DFT results

## AbC CbA-stacked bilayer HfSe2 with antiparallel layer orientation, under a vertical pressure of 2 GPa, sites lettered from the bottom, anions in capitals
optB86b-vdW results
remark: not checked against measurements; sensitive to the choice of valence shells
energy (enthalpy) relative to AbC AcB stacking: 140.77 meV per unit cell
interlayer spacing between the facing atomic planes: 3.368 Å

## gallium interstitial in hydrogenated SiCN glass, 21 at.% hydrogen, mean over cells' lowest sites
DFT (r2SCAN) results
remark: not checked against measurements; the glass is a bond-switching model; the guest binds to a flaw of the glass in some cells
transition level above valence band (+3/+1): 0.24 eV
transition level above valence band (+1/0): 1.56 eV

## amorphous InGaZnO4 (cooled at 3 K/ps), O atom (neighbours In at 2.29 Å (which has 6 O), Zn at 2.29 Å (4 O), In at 2.29 Å (5 O), In at 2.32 Å (5 O), In at 2.34 Å (6 O); 2.82 Å from the defect) at an O vacancy (charge +1; the missing O was bonded to 2 In and 1 Ga; nearest metals In at 2.0 Å, Ga at 2.0 Å, In at 2.1 Å, Ga at 3.3 Å and Zn at 3.5 Å)
LAK on r2SCAN geometries results
remark: a learned potential made the glass; it may ionize in a larger cell; this form is never the stable one in HSE06
net s spin on the atom (in its PAW sphere): 0.011 electrons
net p spin on the atom (in its PAW sphere): 0.084 electrons

## HfCp2Me2 adsorbed on bare α-MoO3(010), coverage 0.77 per nm², intact
rev-vdW-DF2//r2SCAN+rVV10 results
remark: not checked against measurements; partly dissociated, with a bond stretched by over 18%; the gap nearly closes, so it's sensitive to the cell and method; at best metastable, as a reacted form is lower in r2SCAN+rVV10
adsorption energy (negative if bound): -1.25 eV

## O vacancy with 2 added H atoms near the amorphous Al2O3/amorphous InGa3Zn2O8 interface, 4.9 Å into the amorphous InGa3Zn2O8 from interface 1
hybrid DFT (HSE06) results
remark: one site in one model; the passivant doesn't stay bonded at the defect
net spin moment (charge state +3): 1 μB
largest Hirshfeld spin of one atom, on In (charge state +3): 0.29 μB

## a-SiO2 with 4.1 OH/nm², reaction O-H* + O-SiH2(NEt2)* → (O)2SiH2* + HNEt2 (later ligand exchange; following O-H* + SiH2(NEt2)2 → O-SiH2(NEt2)* + HNEt2; the grafted Si is bonded to one O of the surface), 1.45 nm² cell
r2SCAN+rVV10 results
remark: not checked against measurements; may be largely strain; one patch of a glass that a learned potential made
reaction energy (to the separated products): 0.17 eV
reaction energy (to the adsorbed products, before desorption): -0.39 eV
desorption energy of the gaseous product: 0.56 eV

## gas-phase dissociative electron attachment e⁻ + La(iPr-fmd)2 → La(iPr-fmd)⁻ + iPr-fmd, iPr-fmd: N,N'-diisopropylformamidinato
ωB97M-V//ωB97X-D3(BJ) results
remark: not checked against measurements
thermochemical threshold energy at 0 K: 4.48 eV

## C (Fd-3m), Ag on C's site, neutral, 3 unpaired electrons, 1e20 defects/cm³
PBEsol (partly with r2SCAN force constants) + T-matrix and Boltzmann transport results
remark: the same calculation in r2SCAN missed its lab check; leaves out scattering by the defect's spin or reorientation; from a small supercell, whose images affect the defect strongly
lattice thermal conductivity at 200 K: 680 W/(m K)
lattice thermal conductivity at 400 K: 475 W/(m K)
lattice thermal conductivity at 600 K: 417 W/(m K)

## TiO2(110) (rutile, initially clean) following 1:2 O-to-Cl exchange of 2.6 O/nm², removal of one surface atom as TiCl4(g), 1.15 nm² cell
rev-vdW-DF2//r2SCAN+rVV10 results
remark: not checked against measurements; a rebuilt layer, which a real surface needn't reach; an upper bound; sensitive to the slab's thickness
removal energy (at the easiest site found, with any ligands taken from the surface): 3.69 eV

## oxygen vacancy in amorphous In–Ga–Zn–O (In:Ga:Zn = 2:3:1), 174-atom sample no. 2, Fermi level at the conduction band minimum, against ½O2
DFT (r2SCAN) results
remark: a learned potential made the glass; not checked against measurements; corrected for the glass's own relaxation
lowest formation energy plus long-range migration barrier (charge +2): 3.43 eV

## gaseous PH, name: phosphorus monohydride
ωB97X-D3(BJ) results
P-H distance: 1.425 Å

## fourth intermediate in the aqueous cleavage of the Ti-O bond of Ti(OH)3-OTi(OH)3 (a cluster model of TiO2) by H2O2 (keeping its O-O bond), 3 further explicit waters, etchant at 1 mol/L, a path on which the metal first binds the new group; at this point: with the bond whole and a new group other than water on the metal
B3LYP-D4/C-PCM results
Ti-O distance (bond to the leaving group): 2.106 Å